Calculated properties

Crystal	System	Method	Remark	Result
S in place of Ti at the coincidence-lattice heterointerface of C54 TiSi<sub>2</sub>(001) and N-terminated wurtzite AlN(000-1)	Ti-site substitution at 1.2 Å from the interface plane, 0.79 nm² of interface per solute atom, supercell of 4:9 surface unit cells, rotated 0.1°, strain on AlN 2.5% and 1.9%, cell setting with a shortest and c longest	r2SCAN meta-GGA	not checked against measurements; an idealized interface, with no sites tried inside the AlN	segregation energy from substitutional solution in the TiSi<sub>2</sub> bulk (negative when the solute is bound) -1.89 eV
Zr replacing Ti at the (113) twin boundary in C54-phase TiSi<sub>2</sub>	0.72 nm² of boundary area per solute atom, cell axes in order of increasing length a, b, c	r2SCAN meta-GGA	not checked against measurements	minimum segregation energy over all sites, relative to a substitutional site in bulk TiSi<sub>2</sub> (negative if bound) -0.44 eV